amorphous HfF4, reaction HfCl3* + F* → Hf vacancy + HfFCl3(g) at a top Hf atom (originally bonded to 6 F), 1.39 nm² cell
functional: ωB97M-V//r²SCAN+rVV10
remark: not checked against measurements; a state may be metastable; one site of one small amorphous model
E_des(etch product): 2.78 eV

amorphous InGaZnO_x (In/Ga/Zn molar ratio 5/1/6), nearest metal to an H on metal at an O vacancy holding one H (charge +1)
functional: LAK on r²SCAN geometries
remark: such values missed their lab check; a learned potential made the glass; some sites include a lasting rearrangement of the glass
mean absolute ⁶⁷Zn NQCC (C_Q) across 4 sites where that atom is Zn: 17.2 MHz
minimum magnitude of the ⁶⁷Zn quadrupolar coupling constant C_Q over 4 sites where that atom is Zn: 12.8 MHz
4-site maximum of the magnitude of C_Q = eQV_zz/h for Zn-67 where the atom in question is Zn: 20.6 MHz
standard deviation (1σ) of the magnitude of the ⁶⁷Zn quadrupolar coupling constant C_Q over 4 Zn sites: 3.2 MHz

Si(111), with one F on each top Si atom, Cl atom (bonded to Si of the surface) of reacted HfCl4 (split into Cl3FHf (with F from the slab, on F) and Cl (on Si)), coverage 0.87 per nm²
functional: r²SCAN ΔSCF on r²SCAN+rVV10 geometries
remark: its lab check passed, but had no case like this; an idealized termination; other products may be lower
Cl 2p3/2 binding energy (referenced to the vacuum level of the adsorbate-free surface, calibrated to one measured line): 205.36 eV

gas-phase reaction HfCpCl3 + HOSiH2OSiH2OH → Hf(OSiH2OSiH2OH)Cl3 + CpH, path: direct proton transfer from the second OH; second reactant: a molecular model of a pair of neighbouring silanols; surface modeled: silica
functional: ωB97M-V//ωB97X-D3(BJ)
remark: not checked against measurements
enthalpy change at 298 K from the separated reactants to the singlet activated complex of step 1 of 2: 22.3 kJ mol⁻¹

Be-doped rocksalt GaN with 12.5% cation substitution and charge-compensating vacancies on 4.17% of the nitrogen sites, σ = 0, single SQS configuration, Ga₄₂Be₆N₄₆
functional: HSE06 on r²SCAN+rVV10 geometries
remark: this method missed its lab check
calculated band-gap energy (counting any defect levels): 2.49 eV

the reaction MoCp(CO)2(NO)* → MoCp(CO)(NO)* + CO* on Mo(110) precovered with 1.7 (Cp) per nm², 1.75 nm² cell
functional: harmonic transition-state theory on r²SCAN+rVV10//rev-vdW-DF2
remark: the same calculation in rev-vdW-DF2 missed its lab check on clean surfaces' barriers; an adsorbed state may be short-lived; it may split as it lands; may be too fast, as any rise to the separated fragments isn't counted
log10 of the forward rate coefficient in s⁻¹ at 200 °C: 8.1
log10 of the forward rate coefficient in s⁻¹ at 300 °C: 9.0
log10 of the forward rate coefficient in s⁻¹ at 400 °C: 9.6

α-quartz silicon(IV) oxide, Sn-for-Si substitution (SnSi)
functional: r2SCAN
unpaired-spin count for q = +1: 1
unpaired-spin count for q = 0: 0.0
unpaired-spin count for q = -1: 1
unpaired-spin count for q = -2: 0.0
local magnetic moment on the Sn atom in charge state -1, within its PAW sphere: 0.31 μ_B

H diffusing outward at the Pt(111) surface, subsurface (up to 2.15 Å deep) → surface, most stable site of each, for the weakest-bound H at 14.8 atoms/nm² (7/cell), others still adsorbed
functional: BEEF-vdW on rescaled rev-vdW-DF2 geometries
remark: not checked against measurements
ZPE-uncorrected overall barrier: 0.22 eV

am-In₂O₃, In atom (bonded to 7 O at 2.19 to 2.42 Å), pristine, quenched model 4
functional: r²SCAN with semicore states
remark: such values missed their lab check, which had only other elements; a learned potential made the glass; the sign means little, as η is near 1
QCC C_Q for In-115: 169 MHz

substitutional beryllium on an tantalum site in a-TaN, site average
functional: r2SCAN
remark: not checked against measurements; a learned potential made the glass; some hops don't start from their lowest state; some hops end in hardly any well; sites were chosen for an easy hop of the host's atom
barrier to jump into a neighbouring Ta vacancy: 0.82 eV

Ga–Os pair (neutral atoms, isolated), zero of energy at infinitely separated atoms, lowest electronic state obtained
functional: scalar-relativistic Hartree-Fock
remark: not checked against measurements; lacks spin-orbit coupling, which matters here
energy relative to the separated atoms at R = 1 Å: 177.0 eV
energy relative to the separated atoms at R = 1.1 Å: 112.7 eV
energy relative to the separated atoms at R = 1.2 Å: 72.96 eV
energy relative to the separated atoms at R = 1.3 Å: 48.18 eV
energy relative to the separated atoms at R = 1.4 Å: 31.14 eV
energy relative to the separated atoms at R = 1.5 Å: 20.14 eV

amorphous InGaZnO4 (cooled at 3 K/ps), O atom (bonded to 1 In and 3 Zn; 3.64 Å from the defect) at an O vacancy (charge +2; the missing O was bonded to 1 In, 1 Ga and 2 Zn; nearest metals Zn at 2.1 Å, In at 2.2 Å, Zn at 2.3 Å, Ga at 2.6 Å and Ga at 3.6 Å)
functional: LAK on r²SCAN geometries
remark: such values missed their lab check; a learned potential made the glass; includes a lasting rearrangement of the glass; the sign means little, as η is near 1
¹⁷O NMR quadrupolar coupling parameter C_Q: 2.21 MHz

aqueous species MoCl₂(OH)₂(H₂O)₂⁻, octahedral coordination, spin quartet
functional: B3LYP-D4/C-PCM with no outer waters
highest harmonic vibrational frequency: 3810 cm⁻¹

surface reaction SiHI_ads → SiI_ads + H_ads on NiSi(111), Ni/Si termination
functional: rev-vdW-DF2
remark: this method missed its lab check; the saddle has no imaginary mode on a rigid slab
activation barrier relative to the adsorbed reactant: 0.50 eV

zinc-blende GaAs (F-43m), Ru on Ga's site, net spin 0 μB at charge +1 and 1 μB at charge 0
functional: HSE06
remark: such values missed their lab check
full width at half maximum of the emission band at 0 K for electron capture at charge +1: 0.12 eV
spectral width of the emission at T = 0 K (h⁺ capture, initial q = 0): 0.12 eV

orthorhombic LaRe₂Si₂ (Imma, no. 74), relaxed using the r2SCAN functional, a the shortest axis and c the longest
functional: PBEsol
ballistic conductance per unit area across the (001) plane: 0.102 ×10¹⁵ S/m²
ballistic conductance per unit area across the (100) plane: 0.290 ×10¹⁵ S/m²
ballistic conductance per unit area across the (010) plane: 0.258 ×10¹⁵ S/m²
ballistic conductance per unit area across the (110) plane: 0.278 ×10¹⁵ S/m²
ballistic conductance per unit area across the (101) plane: 0.287 ×10¹⁵ S/m²
ballistic conductance per unit area across the (011) plane: 0.254 ×10¹⁵ S/m²

unsupported 6-cation-layer HfO₂ (010) slab cleaved from the monoclinic P21/c phase, 1 × (2 N replacing 3 O) per surface in a 26 Å² cell
functional: r²SCAN+rVV10
remark: not checked against measurements
effective coordination number in cation layer 1 from the surface, averaged over both faces: 4.6
effective coordination number in cation layer 2 from the surface, averaged over both faces: 6.1
effective coordination number in cation layer 3 from the surface, averaged over both faces: 6.8

amorphous In-Ga-Zn oxide (In:Ga:Zn = 1:2:1), Ga atom (bonded to 4 O; 3.49 Å from the defect) at an O vacancy holding two H (charge +2; as one H on metal and a hydroxyl; the missing O was bonded to 2 In, 1 Ga and 1 Zn; nearest metals Zn at 2.0 Å, Ga at 2.1 Å, In at 2.5 Å, In at 2.9 Å and Ga at 3.2 Å)
functional: HSE06 on r²SCAN geometries
remark: such values missed their lab check; a learned potential made the glass
⁷¹Ga quadrupolar coupling constant C_Q: 13.5 MHz

gaseous PFCl⁻, singlet, anion of: chlorofluorophosphorus
functional: ωB97X-D3(BJ)
d(P–F): 1.678 angstrom
d(P–Cl): 2.163 angstrom
θ_Cl-P-F: 97 degrees

corundum-type gallium sesquioxide, C-for-Ga substitution (CGa), defect charge +1, C in a relaxed off-site position, scattering by free carriers excluded, 1e20 defects per cm³, mean over crystal directions
functional: HSE06 (partly with r²SCAN force constants) + T-matrix and Boltzmann transport
remark: the same calculation in r2SCAN missed its lab check on dopants that give free carriers; the defect's scattering is probably a little low
κ_L at 200 K: 17.8 W/(m K)
κ_L at 400 K: 9.07 W/(m K)
κ_L at 600 K: 6.28 W/(m K)

gas-phase reaction Nb(NMe2)5 + SiH4 → NbH(NMe2)4 + SiH3(NMe2)
functional: PBE0-D3(BJ)
remark: not checked against measurements
molar enthalpy of reaction, Δ_rH_m, at 298 K: 14.3 kJ mol⁻¹
ΔrS(298 K, 1 bar): 70 J/(mol K)

symmetrical tilt grain boundary (112̄3)[11̄00] in hcp titanium
functional: r2SCAN
remark: r2SCAN puts another bulk phase lower; may depend on the cell's size; the boundary is a wide layer
largest interstitial void radius, measured to the nearest nucleus: 2.07 angstrom

gas-phase reaction GeMe3(dmae) → GeMe3 + dmae, dmae: 2-dimethylaminoethoxo
functional: CCSD(T)//PBE0-D3(BJ)
remark: not checked against measurements
bond strength as the dissociation enthalpy at T = 298 K: 404.1 kJ mol⁻¹

gas-phase reaction SiH2Me2 + HF → SiHMe2F + H2
functional: transition-state theory on CCSD(T)//PBE0-D3(BJ)
remark: not checked against measurements; the barrier from the reactants' complex may be much higher
lg(k′/s⁻¹) at 200 °C and 100 Pa coreactant partial pressure, pseudo-first-order: -10.9
lg(k′/s⁻¹) at 300 °C and 100 Pa coreactant partial pressure, pseudo-first-order: -8.5
lg(k′/s⁻¹) at 400 °C and 100 Pa coreactant partial pressure, pseudo-first-order: -6.7

an adlayer of Cp on Ni-terminated δ-Ni2Si(100) (axes b < a < c), 1.57 nm² cell
functional: rev-vdW-DF2
remark: not checked against measurements; at best metastable in rev-vdW-DF2; a forced packing, past saturation
mean reaction energy per adsorbate for forming the adlayer from CH₄(g) and H₂(g), at 5.1 nm⁻²: 5.87 eV

In-doped layered hexagonal AlN (16.7% of cation sites, layers held flat), -3% biaxial strain relative to the wurtzite phase's (0001) plane, one Al₄₀In₈N₄₈ SQS cell
functional: r²SCAN+rVV10
crystal volume per cation-sublattice site: 22.34 Å3
c/a axial ratio: 1.771
mean in-plane stress (tensile positive): -27.0 GPa

a-Si₃N₄ surface bearing 4.3 NH₂ groups and 4.3 NH groups per nm², reaction [C6H5S]* + HfCl4 → Cl* + [C6H5S]HfCl3 at a full inhibitor layer of benzenethiol (bound by PhSH + NH2* → C6H5S* + NH3; 3.4 per nm²), in-plane cell area 1.16 nm²
functional: r²SCAN+rVV10
remark: one patch of a glass that a learned potential made; the slab has a lower form
d_TS(Hf–S), reacting atoms: 2.58 angstrom
d_TS(Cl–Si), reacting atoms: 2.56 angstrom
d_TS(Hf–Cl), reacting atoms: 2.57 angstrom
d_TS(S–Si), reacting atoms: 2.92 angstrom

BeSe (F-43m), slip by 1/6[11-2] on (111), in the glide set, beside an intrinsic fault, as in twinning
functional: HSE06 on r²SCAN geometries
remark: not checked against measurements
unstable stacking-fault energy with the perfect crystal as zero, atoms relaxed only normal to the slip plane: 1036 mJ/m²
generalised planar fault energy at full slip, measured from the fault-free crystal, with relaxation restricted to the normal direction: 32.9 mJ/m²

cubic copper (Cu) (Fm3̄m, no. 225), substitutional Fe (FeCu)
functional: optB86b-vdW on r²SCAN geometries
remark: not checked against measurements
impurity formation energy of Fe with μ_Fe = E_bulk(Fe): 0.83 eV

the aqueous oxidation of the Si-Si bond of SiHF2-SiH3 (a cluster model of silicon) by HO2⁻, 3 further explicit waters, etchant at 1 mol/L, multistep oxidation
functional: ωB97M-V/SMD//B3LYP-D4
remark: this method missed its lab check; the vibrations don't confirm a saddle
Gibbs energy of the third transition state relative to the separated reactants (Si-O forms and Si-O breaks, 25 °C): 13.2 kJ/mol

hydroxylated α-Al2O3(0001), with 15.3 bridging OH per nm², C atom (in C4H12NSi; bonded to 2 H, N and C; one of 2 alike) of the adsorbed product of the step O-H* + SiH2(NEt2)2 → O-SiH2(NEt2)* + HNEt2, coverage 0.73 per nm²
functional: r²SCAN ΔSCF on r²SCAN+rVV10 geometries
remark: not checked against measurements; the product may have lower forms
core-level C 1s binding-energy shift (relative to C bonded to 2 H, N and C in gaseous SiH2(NEt2)2): -1.05 eV
initial-state part of the C 1s shift (relative to C bonded to 2 H, N and C in gaseous SiH2(NEt2)2): -0.28 eV
final-state (screening) part of the C 1s shift (relative to C bonded to 2 H, N and C in gaseous SiH2(NEt2)2): -0.77 eV

wurtzite-type AlN with scandium substituted on 41.7% of the cation sites, Al₂₈Sc₂₀N₄₈ SQS (one configuration), (0001) film strained biaxially by -1%, homogeneous +P to -P or reverse switching through the layered hexagonal structure
functional: r2SCAN
½ΔP on switching, c-axis component: 111.7 μC/cm²